First-principles data

When an O atom (bonded to 1 In, 1 Ga and 1 Zn; 3.89 Å from the defect) at an O vacancy holding one H (charge +1; as H on metal; the missing O was bonded to 2 Ga and 1 Zn; nearest metals Ga at 1.7 Å, Zn at 1.8 Å, Ga at 2.1 Å, Zn at 3.6 Å and In at 3.6 Å) in a-InGaZnO4 cooled at a rate of 3 × 10¹² K/s is calculated with DFT (r2SCAN) (remark: such values missed their lab check; a learned potential made the glass; includes a lasting rearrangement of the glass), the quadrupole coupling C_Q of ¹⁷O is 5.00 MHz and the field-gradient asymmetry η is 0.24.